DFT results

IrTaO5 (space group P2/c) / r2SCAN+rVV10 / formation energy: -1.9 eV per atom
Hf8C2N3 (space group C2/m), (11-1) surface / r²SCAN / surface energy: 2.4 J/m²
K2CuCo2(SH)S3 (space group Aem2) / HSE / calculated band gap: 2.3 eV
Mn2AlGe2 (space group Cm) / r²SCAN / largest atomic moment: 3.81 μB / magnetisation: 0.00 T / size of the spin polarisation at Fermi level: 0.00 % / lead of parallel spins over the best other order: -17 meV per magnetic atom
SrGa5Sb3 (space group P-43m) / r2SCAN+rVV10 / formation energy: -0.2 eV per atom
AlVBO4 (space group Imma) / r²SCAN / bulk modulus: 257 GPa
YCu2O4 (space group C2/c) / a study of an altermagnet's splitting in HSE06 (with r2SCAN's k-mesh correction) (remark: from a coarse k-mesh) / mean altermagnetic splitting in HSE06: 0.036 eV
ScMn3P3 (space group P21/m) / r2SCAN+rVV10 / density: 4.87 g/cm³ / energy above competing phases: 256 meV/atom / cohesive energy: 4.26 eV/atom / states at Fermi level: 0.34 per eV per atom
NaMnCrTe3 (space group P-6c2) / r²SCAN / formation energy: -0.6 eV per atom
ZrNbMn2B8 (space group P2/m) / r²SCAN / largest atomic moment: 2.01 μB / magnetisation: 0.00 T / size of the spin polarisation at Fermi level: 0.00 % / lead of parallel spins over the best other order: -16 meV per magnetic atom
Sc2GaN3 (space group P2/m) / r²SCAN / volume: 12 Å³ per atom
Ag2InSbO6 (space group Fmmm) / r2SCAN+rVV10 / formation energy: -1.0 eV per atom